DFT results

r2SCAN gives the (100) surface of Bi24Sb2O41 [P222] a surface energy per unit area of 0.65 J m⁻².